Calculated properties

| Formula | Symmetry | Method | Remark | E_mix (ref. CaTiO₃ and SrTiO₃, both R-3) [meV/atom] |
|---|---|---|---|---|
| Ti₂CaSrO₆ | R3, No. 146 | DFT-HSE06 | doubtful: it includes the strain energy of another functional's geometry | 1.168 |